Calculated properties

propene adsorbed on bare Cu(111), coverage 1.14 per nm², intact by r2SCAN+rVV10 => shortest bond from adsorbate C to surface Cu 2.23 Å, largest change in C-C bond length on adsorption 0.043 Å